Simulation summary

With r2SCAN, we obtain for V3BiSb in R-3m a formation energy of -0.02 eV/atom.